Simulation summary

fcc Cu(100) surface with one Si adatom per surface cell (A = 102 Å² per surface cell) was studied in r²SCAN (remark: not checked against measurements), where its share of surface-reflected electrons that conserve k∥ equals 0.50 and its interband share of electron reflection equals 0.00. Within r²SCAN, fcc Al(111) with an O coverage of 3.6 atoms/nm², randomly deposited and annealed (ensemble average over 2 supercells, each 111 Å² in surface area) (remark: not checked against measurements; the samples are probably one ordered structure) is found to have a share of surface-reflected electrons that conserve k∥ of 0.56 and an interband share of electron reflection of 0.10. fcc Rh(110) surface with one H adatom per surface cell (A = 123 Å² per surface cell) was studied in r²SCAN (remark: not checked against measurements), where its share of surface-reflected electrons that conserve k∥ equals 0.95 and its interband share of electron reflection equals 0.26. bcc Mo(100) with 8.2 F atoms per nm², deposited at random and annealed (mean of 2 samples, 159 Å² surface cell) was studied in r²SCAN (remark: not checked against measurements; the bare face reconstructs in this cell), where its share of surface-reflected electrons that conserve k∥ equals 0.61 and its interband share of electron reflection equals 0.40. Al-terminated CsCl-type NiAl(111) with 7.8 O atoms per nm², deposited at random and annealed (ensemble average over 2 supercells, each 128 Å² in surface area) was studied in r²SCAN (remark: not checked against measurements), where its share of surface-reflected electrons that conserve k∥ equals 0.31 and its interband share of electron reflection equals 0.16.